With SevenNet-0 (machine-learned potential), we obtain for Sr substituting for Y in YRu2CP [C2/c] (1 in 6) a substitutional energy of 1.4 eV. With rev-vdW-DF2, we obtain for platinum substituting for indium (Pt<sub>In</sub>) in TiAl3-type InPd<sub>3</sub> (1 out of 8) (remark: doubtful: it includes the strain energy of another functional's geometry) a substitutional energy of 1.6 eV. Calculations on zirconium substituting for tantalum (Zr<sub>Ta</sub>) (site 2 of 2) in MoTa<sub>3</sub>W<sub>4</sub> [P4/mmm, no. 123] (1 out of 12) with HSE06 yield a substitutional energy of 1.1 eV. With PBEsol, we obtain for a substitutional iron impurity (Fe<sub>Mn</sub>) in Mn [Fm-3m, no. 225] (1 out of 27) a substitutional energy of 0.0 eV. Calculations on bismuth substituting for selenium (Bi<sub>Se</sub>) in Hg<sub>3</sub>MgSe<sub>4</sub> [P-43m, no. 215] (1 out of 16) with HSE06 (remark: doubtful: it includes the strain energy of another functional's geometry) yield a substitutional energy of 2.5 eV. Calculations on antimony substituting for germanium (Sb<sub>Ge</sub>) (site 2 of 3) in Ge<sub>3</sub>Si<sub>10</sub>Sn [R3m, no. 160] (1 out of 9) with PBEsol yield a substitutional energy of 1.0 eV. Calculations on P substituting for Te (site 1 of 2) in Hf2Se3Te [P3m1] (1 in 8) with rVV10 yield a substitutional energy of 0.6 eV. With PET-OMat-S+D3(BJ) (machine-learned potential), we obtain for sulfur substituting for bromine (S<sub>Br</sub>) in AcBrHI [R3m, no. 160] (1 out of 7) a substitutional energy of 1.3 eV. With r2SCAN, we obtain for Hf substituting for Zr in Zr2Rh2Ag [P4/mbm] (1 in 12) a substitutional energy of 0.0 eV. With PBEsol, we obtain for carbon substituting for nitrogen (C<sub>N</sub>) (site 1 of 3) in Al<sub>5</sub>InN<sub>3</sub>P<sub>3</sub> [P3m1, no. 156] (1 out of 12) (remark: doubtful) a substitutional energy of 1.8 eV. Calculations on cadmium substituting for tin (Cd<sub>Sn</sub>) (site 1 of 2) in AgPd<sub>12</sub>Sn<sub>3</sub> [P4/mmm, no. 123] (1 out of 6) with HSE06 yield a substitutional energy of 1.1 eV. Calculations on phosphorus substituting for oxygen (P<sub>O</sub>) in In<sub>2</sub>OY<sub>4</sub> [P2<sub>1</sub>/m, no. 11] (1 out of 4) with HSE06 yield a substitutional energy of 4.4 eV. Calculations on Mg substituting for Ta in L12 TaRh3 [Pm-3m] (1 in 8) with optB88-vdW (remark: doubtful: it includes the strain energy of another functional's geometry) yield a substitutional energy of 1.7 eV. Calculations on boron substituting for carbon (B<sub>C</sub>) (next to 3 Nb and 3 Ta) in C<sub>4</sub>Nb<sub>2</sub>TaV [R-3m, no. 166] (1 out of 16) with MACE-MPA-0 (machine-learned potential) yield a substitutional energy of -0.1 eV. With optB86b-vdW, we obtain for W substituting for V (site 1 of 3) in TiTa2V3C3 [P3m1] (1 in 12) (remark: doubtful: it includes the strain energy of another functional's geometry) a substitutional energy of 0.3 eV. With r2SCAN, we obtain for niobium substituting for tungsten (Nb<sub>W</sub>) in GeSi<sub>3</sub>TaW [P4mm, no. 99] (1 out of 4) a substitutional energy of -0.7 eV. With r2SCAN, we obtain for antimony substituting for tin (Sb<sub>Sn</sub>) in PtSc<sub>6</sub>Sn<sub>2</sub> [P31m, no. 157] (1 out of 12) a substitutional energy of -0.6 eV. Calculations on Cr substituting for V in tetragonal scheelite BiVO4 [I41/a] (1 in 4) with r2SCAN yield a substitutional energy of 2.6 eV. With PBEsol, we obtain for scandium substituting for barium (Sc<sub>Ba</sub>) in SrSi2-type BaSi<sub>2</sub> (1 out of 8) a substitutional energy of 1.2 eV. Calculations on gallium substituting for gold (Ga<sub>Au</sub>) (7-fold site) in Au<sub>4</sub>SbSn<sub>2</sub> [P2<sub>1</sub>/m, no. 11] (1 out of 16) with PBEsol yield a substitutional energy of 0.2 eV. Calculations on cadmium substituting for gold (Cd<sub>Au</sub>) (next to 3 Au) in Au<sub>3</sub>CuLa<sub>2</sub> [Pmm2, no. 25] (1 out of 12) with WC (remark: doubtful: it includes the strain energy of another functional's geometry) yield a substitutional energy of 0.6 eV. Calculations on zirconium substituting for palladium (Zr<sub>Pd</sub>) in pyrite-type N<sub>2</sub>Pd [Pa-3, no. 205] (1 out of 16) with HSE06 (remark: doubtful: it includes the strain energy of another functional's geometry) yield a substitutional energy of -2.0 eV. With PET-OMat-S (machine-learned potential), we obtain for Cd substituting for Ga (site 2 of 2) in InGa4Te7 [Pmn21] (1 in 8) a substitutional energy of 0.2 eV. Calculations on zinc substituting for cadmium (Zn<sub>Cd</sub>) in BeCd<sub>4</sub>Te<sub>5</sub> [I-4, no. 82] (1 out of 12) with PBEsol yield a substitutional energy of 0.0 eV.